compound & case & functional & remark & binding energy of the Ru 3d5/2 photoemission line (zero at the Fermi level, calibrated using one measured line) [eV] & Ru 3d5/2 BE shift from the substrate signal [eV] & Ru 3d5/2 initial-state shift vs. the substrate line [eV] & Ru 3d5/2 final-state shift vs. the substrate line [eV] \\
\hline
bare Ru(0001) slab & surface Ru atom (bonded to 9 Ru, and to 2 C of the adsorbate; 0.1 Å above the adsorbate-free surface's top heavy atom; one of 3 alike) beside intact adsorbed benzaldehyde, coverage 0.99 per nm² & r2SCAN ΔSCF on r2SCAN+rVV10 geometries & its lab check passed, but had no case like this & 279.68 & -0.32 & -0.33 & 0.01 \\